Calculated properties

| Compound | Symmetry | System | Functional | Quadrupole coupling eQVzz/h of ⁶⁹Ga [MHz] | Net spin on the atom (in its Voronoi cell) [electrons] |
|---|---|---|---|---|---|
| wurtzite gallium nitride | No. 186 | cobalt incorporated on the gallium sublattice, charge -1, spin 3/2, about C3v symmetry, nucleus: Ga with 4 N at 1.91 to 1.97 Å, 3.17 Å from the atom with the most spin, mean of 3 alike | PBEsol on HSE06 geometries | -12.2 | 0.006 |